We ran r2SCAN-D4//ωB97X-D3(BJ) on gaseous Al(iBu)Cl2 (name: dichloro(isobutyl)aluminium) (remark: not checked against measurements) and found that its adiabatic electron affinity is 0.97 eV and its negative-ion vertical detachment energy is 2.01 eV.

We ran r²SCAN on cleavage through a sheet of Al on Ru sites in the (0001) plane of Ru [P63/mmc] (3.95 Al per nm² or 1 per 4 primitive cells of the plane, neutral cell, cut between atomic planes 2.13 Å apart, with Al in the crystal before cleaving) and found that its Bader charge on Al is 2.05 e, its nearest Al–Ru separation is 2.67 Å and its expansion perpendicular to the sheet is -0.02 Å.

When a Fe substitutional in diamond-cubic germanium [Fd-3m, cubic] (net spin 2 μB at charge 0 and 3 μB at charge -1, in a metastable form at charge -1) is calculated with HSE (remark: the spin is unsure; may be a broken-symmetry spin state; depends on the cell's size), the offset ΔQ of the potential energy curve minima for charge states 0 and -1 is 2.04 amu^½ Å and the peak atomic displacement for the 0/-1 charge-state pair is 0.07 Å.

When W substituting for Ga in beta-gallium oxide (charge +2, spin 1/2, on the Ga site with 6 O at a mean 2.00 Å, about Cs symmetry, nucleus: Ga with 4 O at 1.82 to 1.91 Å, 3.51 Å from the atom with the most spin, mean of 2 alike) is calculated with HSE (remark: the isotropic part lacks core polarization), the principal value of A(⁶⁹Ga) closest to zero is 13.6 MHz, the intermediate-magnitude principal value of the ⁶⁹Ga hyperfine tensor is 13.7 MHz and the largest-magnitude principal value of the ⁶⁹Ga hyperfine tensor is 16.5 MHz.

We ran HSE06 (relaxed in HSE06) on absorbed moisture (a single H2O, molecular or as two -OH groups) in InGaZnO4 quenched to the amorphous state at 270 K/ps (at a site beside a void where it rests at charge 0 as two hydroxyls, with O bonded to Ga at 1.99 Å, Zn at 2.02 Å, Zn at 2.03 Å, and O bonded to Ga at 2.03 Å, In at 2.26 Å, In at 2.46 Å) (remark: a learned potential made the glass; not checked against measurements, and a related check on crystals missed; one site in one model) and found that its ΔE(molecule → 2 OH) is -0.81 eV.

We ran r2SCAN with semicore states on a Zn atom (bonded to 4 O at 1.89 to 2.08 Å) in amorphous multicomponent oxide with In, Ga and Zn cations in a mole ratio of 3:1:2 (defect-free, quenched sample 1) (remark: such values missed their lab check; a learned potential made the glass) and found that its zinc-67 quadrupolar coupling C_Q is -27.2 MHz.

When the V_Ni–H complex in NiSi (nickel monosilicide) [Pnma, orthorhombic] (H next to 1 Ni and 1 Si) is calculated with RPBE on rescaled r2SCAN geometries (remark: not checked against measurements), the vacancy trapping energy of interstitial hydrogen neglecting zero-point energy (positive when trapping is favorable) is 0.32 eV and the trapping energy of interstitial hydrogen at the vacancy (positive if trapping is favourable, including r2SCAN zero-point energy) is 0.30 eV.

We ran binary-encounter-Bethe (BEB) theory on Hartree-Fock orbitals with an ωB97M-V threshold on gaseous SnEt3 (name: triethyltin) (remark: not checked against measurements) and found that its total electron impact ionisation cross-section at 50 eV is 20.4 Å², its total electron impact ionisation cross-section at 70 eV is 21.2 Å², its total electron impact ionisation cross-section at 100 eV is 20.3 Å², its total electron impact ionisation cross-section at 200 eV is 15.6 Å², its total electron impact ionisation cross-section at 500 eV is 8.96 Å² and its total electron impact ionisation cross-section at 1000 eV is 5.38 Å².

When a MoS2/WS2/MoS2 trilayer with AbA BcB AbA stacking (bottom to top) (sites lettered from the bottom, anions in capitals, strained to a common lattice) is calculated with HSE06-D3(BJ) on r2SCAN+rVV10 geometries (remark: not checked against measurements), the Δφ (electrostatic potential in vacuum, above minus below) is 0.0 mV and the 2D sheet polarization normal to the plane (positive toward the top) is 0.000 pC/m.

We ran ωB97X-D3(BJ) on gaseous ReI2⁻ (quintet, anion of: rhenium diiodide) and found that its Re partial atomic charge (Hirshfeld) is -0.22 e, its Hirshfeld partial charge on each iodine atom is -0.39 e, its Hirshfeld spin population on the Re atom is 3.67 and its Hirshfeld spin population on each I atom is 0.16.

When N on O's site in wurtzite ZnO [P63mc] (charge +2, spin 1/2, about Cs symmetry, nucleus: Zn with 4 O at 1.97 to 1.99 Å, 5.01 Å from the atom with the most spin, mean of 2 alike) is calculated with r2SCAN on HSE06 geometries (remark: this charge is never the stable one), the ⁶⁷Zn electric quadrupole coupling e²qQ/h is 3.17 MHz and the N↑ − N↓ in the atom's Voronoi cell is 0.002 electrons.

We ran r2SCAN-D4//ωB97X-D3(BJ) on dissociative ionization of gas-phase VCl3I by electron impact to give VCl2I⁺ + Cl + 2e⁻ (remark: not checked against measurements) and found that its 0 K thermochemical threshold energy is 12.05 eV.

We ran r2SCAN+rVV10 on a neutral P atom on Si's site in H-terminated Si(111) (1.15 nm² cell) and found that its mean P–host bond length with P in the top atomic layer is 2.33 Å, its average P–host bond length for P in the second atomic layer is 2.32 Å, its average phosphorus–host bond length (phosphorus in the third atomic layer) is 2.33 Å, its mean length of the P atom's bonds to the host (in the fourth atomic layer) is 2.34 Å, its mean length of the P atom's bonds to the host (in the eighth atomic layer) is 2.34 Å and its mean length of the P atom's bonds to the host (in the top atomic layer, without that site's H) is 2.31 Å.

When the unimolecular decomposition of HfOI2(g) to HfI2(g) and O(g) is calculated with B2GP-PLYP-D3(BJ)//ωB97X-D3(BJ) (remark: not checked against measurements), the D_0 is 7.57 eV.

We ran HSE06+rVV10 on r2SCAN+rVV10 geometries on one Co atom on suspended single-layer 1H-MoSe2 with a vacancy cluster of one Mo plus three nearest-neighbour Se atoms, cut from the top face (where it lands from above, in a periodic sheet of 77 atoms) and found that its HOMO energy referenced to vacuum at the atom-bearing face is -5.33 eV and its lowest unoccupied molecular orbital (LUMO) energy with respect to the vacuum on the atom's side of the sheet is -4.47 eV.

We ran HSE06 (relaxed in HSE06) on N on O's site in amorphous In-Zn oxide (In:Zn = 5:1) (at an O site originally bonded to Zn at 1.90 Å, In at 2.09 Å, In at 2.22 Å) (remark: a learned potential made the glass; not checked against measurements, and a related check on crystals missed; one site in one model) and found that its reaction energy for filling the oxygen vacancy with ½N2 (charge state 0 → -1, Fermi level at the CBM, negative if favorable) is 0.39 eV and its reaction energy for filling the oxygen vacancy with ½N2 (charge state +2 → -1, Fermi level at the CBM, negative if favorable) is 3.31 eV.

We ran scalar-relativistic CCSD(T) on an isolated pair of neutral Tc and Bi atoms (lowest electronic state found, relative to the separate atoms) (remark: not checked against measurements) and found that its energy relative to the separated atoms at R = 0.5 Å is 4060.8 eV, its energy relative to the separated atoms at R = 0.6 Å is 2262.0 eV, its energy relative to the separated atoms at R = 0.7 Å is 1316.6 eV, its energy relative to the separated atoms at R = 0.8 Å is 782.1 eV, its energy relative to the separated atoms at R = 0.9 Å is 481.5 eV and its energy relative to the separated atoms at R = 1 Å is 308.1 eV.

When Cu substituting for Mo in rhombohedral molybdenum disulfide is calculated with DD-RSH-CAM, the dNN(Cu–S) at q = -3 is 2.30 Å and the displacement of Cu from the lattice site in charge state -3 is 0.49 Å.

When the gas-phase dissociation Rh(SiH3)(CO)4⁺ → Rh(CO)4 + SiH3⁺ is calculated with ωB97M-V//ωB97X-D3(BJ) (remark: not checked against measurements), the dissociation energy (T = 0 K) is 2.90 eV.

When acid hydrolysis of the Ga–As bond in the GaAs cluster model Ga(OH)2(H2O)-AsH2 by aqueous H3O⁺ (3 further explicit waters, etchant at 1 mol/L, hydrolysis) is calculated with PBE0-D3(BJ)/SMD//B3LYP-D4 (remark: this method missed its lab check; the change with temperature is unreliable; the metal has fewer neighbors than in many solids, so may react far more easily than its film; the metal may hold too few waters; ωB97M-V's barriers on metals are below measured ones), the common logarithm of the transition-state theory (TST) rate per bond per second in 1 molar etchant at 80 °C is 3.6 and the common logarithm of the transition-state theory (TST) rate per bond per second in 1 molar etchant at 160 °C is 3.9.

When V_O defect in the interface region of a-HfO2 on a-InGaZnO4 (0.8 Å into the amorphous HfO2 from interface 1, at a site bonded to 1 Ga + 2 Hf + 1 Zn) is calculated with TASK (remark: one site in one model; shallow levels aren't counted; a nearby site is lower; a lower state of another sort isn't counted; includes a wider rearrangement of the stack; a lower structure may be missing), the thermodynamically stable charge state for all Fermi levels in the gap of amorphous InGaZnO4 is 2 e.

When the gas-phase reaction Mo(C4H6)(CO)4 → Mo(CO)4 + butadiene (C4H6: butadiene) is calculated with a collision-limit estimate on ωB97M(2)//PBE0-D3(BJ) (remark: not checked against measurements), the upper-limit estimate of log10(k∞ / s⁻¹) at T = 200 °C is -5.7, the upper-limit estimate of log10(k∞ / s⁻¹) at T = 300 °C is -1.3 and the upper-limit estimate of log10(k∞ / s⁻¹) at T = 400 °C is 1.8.

We ran DD-PBE0 + transition-state theory with r2SCAN prefactors on hydrogen interstitial in a-In2O3 (180-atom sample no. 7) (remark: a learned potential made the glass; the activation energy is too high, to judge by measurements) and found that its log10 diffusion coefficient (cm²/s) of the defect with charge +1 at T = 100 °C is -18.3, its log10 diffusion coefficient (cm²/s) of the defect with charge +1 at T = 200 °C is -14.7, its log10 diffusion coefficient (cm²/s) of the defect with charge +1 at T = 300 °C is -12.4 and its log10 diffusion coefficient (cm²/s) of the defect with charge +1 at T = 400 °C is -10.9.

We ran r2SCAN + Boltzmann transport with a constant relaxation time on La2Zn3Ge6 (lanthanum zinc germanide) [Cmcm, orthorhombic] (r2SCAN structure, axes c < a < b) (remark: this method missed its lab check on Hall coefficients for a constant mean free path; so anisotropic that a polycrystal's value can lie far from the mean) and found that its weak-field ordinary Hall coefficient at 295 K with the magnetic field along the a axis is -10.3 ×10⁻¹⁰ m³/C, its ordinary low-field Hall coefficient RH for B ∥ b at 295 K (negative for electrons) is 11.1 ×10⁻¹⁰ m³/C, its low-field ordinary Hall coefficient RH at 295 K for B ∥ c is -17.5 ×10⁻¹⁰ m³/C and its orientationally averaged weak-field ordinary Hall coefficient at 295 K is -5.57 ×10⁻¹⁰ m³/C.